DFT results

With r2SCAN+rVV10, we obtain for amorphous SiCaOxNy (Si:Ca = 53:47, O:N = 63:37) (remark: a learned potential made the glass) a 300 K min. thermal conductivity (Cahill-Pohl) of 1.2 W/m·K, a κ_min (Cahill-Pohl, high-T limit) of 1.5 W/m·K, a longitudinal sound velocity vl of 6.93 km/s and a shear-wave velocity VS of 3.80 km/s.
Calculations on amorphous Ge40S32Se28 with r2SCAN+rVV10 (remark: a learned potential made the glass; its conductivities tend to be high) yield a 300 K min. thermal conductivity (Cahill-Pohl) of 0.37 W/m·K, a κ_min (Cahill-Pohl, high-T limit) of 0.38 W/m·K, a longitudinal sound velocity vl of 2.83 km/s and a shear-wave velocity VS of 1.58 km/s.
Calculations on amorphous Co0.53Fe0.21B0.26 with r2SCAN meta-GGA (remark: a learned potential made the glass) yield a harmonic cV at 100 K of 0.224 J/(g K), a harmonic cV at 150 K of 0.326 J/(g K), a harmonic cV at 200 K of 0.391 J/(g K), a harmonic cV at 250 K of 0.432 J/(g K), a harmonic cV at room temperature of 0.460 J/(g K) and a harmonic cV at 400 K of 0.493 J/(g K).
Calculations on amorphous C-N-Si-H (28 at.% N, 25 at.% Si and 5 at.% H, balance C, ρ = 2.903 g/cm³) with r2SCAN+rVV10 (remark: a learned potential made the glass; the alloy has partly unmixed) yield a harmonic cV at 500 K of 1.07 J/(g K) and a harmonic cV at 600 K of 1.18 J/(g K).
Calculations on a-(ZrO2)0.405(Al2O3)0.156(TiO2)0.243(SiO2)0.197 with r2SCAN+rVV10 (remark: a learned potential made the glass) yield a density ρ of 4.01 g/cm3.
With r2SCAN+rVV10, we obtain for amorphous AlMgOxNy (Al:Mg = 68:32, O:N = 83:17) (remark: a learned potential made the glass; this method failed its lab check; its conductivities tend to be low) an Allen–Feldman thermal conductivity κAF at T = 100 K of 0.590 W/m·K, an Allen–Feldman thermal conductivity κAF at T = 150 K of 0.925 W/m·K, an Allen–Feldman thermal conductivity κAF at T = 200 K of 1.17 W/m·K, an Allen–Feldman thermal conductivity κAF at T = 250 K of 1.34 W/m·K, an Allen–Feldman thermal conductivity κAF at T = 400 K of 1.63 W/m·K and an Allen–Feldman thermal conductivity κAF at T = 500 K of 1.72 W/m·K.
With HSE06 hybrid DFT, we obtain for the cobalt interstitial in amorphous Al–O (40 at.% Al and 60 at.% O) (site-to-site average) (remark: this method failed its lab check; a learned potential made the glass) an effective correlation energy U for charge state +2 of 3.09 eV and an effective correlation energy U for charge state +1 of 1.58 eV.
With r2SCAN+rVV10, we obtain for amorphous Si95B5 oxynitride with 5% N (remark: a learned potential made the glass; the cells have voids; this method failed its lab check; its conductivities tend to be low) an Allen–Feldman (AF) thermal conductivity at room temperature of 0.950 W/m·K and a thermal diffusivity at room temperature of 0.571 mm²/s.